Computed values

V5MoSb2 (space group P-4m2) was studied in r2SCAN, where its reflectance at a wavelength of 450 nm equals 61 %, its reflectance at a wavelength of 550 nm equals 61 %, its reflectance at a wavelength of 633 nm equals 64 % and its reflectance at a wavelength of 650 nm equals 64 %.